Computed values

Crystal & Symmetry & Case & Method & Remark & Result \\
\hline
Mg1 O4 Sn1 Zn1 & Imma, no. 74 & hole carriers & HSE06 + SOC & - & thermopower at 300 K for a doping level of 1e+18 cm⁻³ 718 μV K⁻¹; thermopower at 300 K for a doping level of 1e+19 cm⁻³ 520 μV K⁻¹; thermopower at 300 K for a doping level of 1e+20 cm⁻³ 325 μV K⁻¹; thermopower at 300 K for a doping level of 1e+21 cm⁻³ 154 μV K⁻¹ \\
Ir1 Ni1 O6 Sr3 & R-3c, no. 167 & - & r2SCAN+U shifted to the HSE06 gap & - & n at 589 nm 1.16 \\
Ba3 O9 Sb2 Sr1 & P-1, no. 2 & W_Sb defect, site 2i at 0.31 0.65 0.34, in the growth that favours it most & r2SCAN with HSE06 band edges & - & defect formation energy at the valence band maximum (q = +1) -2.78 eV; defect formation energy at the valence band maximum (q = -1) 5.17 eV \\
CaLaYAg & P4mm & - & DFT (r2SCAN) & - & V_zz at the Ca nucleus -1.10 ×10²¹ V/m²; EFG asymmetry (Ca) 0.30; magnitude of the Ca quadrupole coupling constant 1.08 MHz; highest ν_NQR(Ca) 0.230 MHz; V_zz at the La nucleus -5.85 ×10²¹ V/m²; EFG asymmetry (La) 0.42 \\
Na1 Ni1 S4 U1 & P21/m, no. 11 & - & DFT (r2SCAN) & - & V_zz at the Na nucleus 0.32 ×10²¹ V/m²; EFG asymmetry (Na) 0.87; magnitude of the Na quadrupole coupling constant 0.814 MHz; highest ν_NQR(Na) 0.456 MHz; V_zz at the Ni nucleus 6.23 ×10²¹ V/m²; EFG asymmetry (Ni) 0.55 \\
Fe1 Ru1 Ti6 & I4/mmm, no. 139 & - & r2SCAN + SOC & - & MAE density 0.013 MJ/m³; E_MAE 0.010 meV per magnetic atom \\
tetragonal bismuth chloride oxide & P4/nmm, no. 129 & S_Cl defect & r2SCAN+rVV10 with HSE06 band edges & further charges may be stable & trap level E_t − E_v (3+/1+) 1.06 eV; trap depth E_c − E_t (3+/1+) 2.52 eV \\
Ca2Ge(100)/RuSi(100) interface & - & - & r2SCAN+rVV10 with HSE06 band edges & - & valence-band edge of Ca2Ge above that of RuSi -0.02 eV; conduction-band edge of Ca2Ge above that of RuSi 0.03 eV \\